Within rev-vdW-DF2, TiMo3S5Se3 (P3m1) is found to have a density of states within about 0.4 eV of the Fermi level of 0.166 states/eV per atom.
Within DFT-LDA, a Pd atom occupying a Rh lattice site in CuPtRhNb (I-4m2) (1 out of 8) is found to have a density of states within about 0.4 eV of the Fermi level of 0.439 states/eV per atom.